Computed values

| Crystal | Symmetry | Functional | G-modulus [GPa] | Young's modulus E [GPa] |
|---|---|---|---|---|
| Fe2Ru3Ga intermetallic | P4/mmm | DFT (r2SCAN) | 118 | 302 |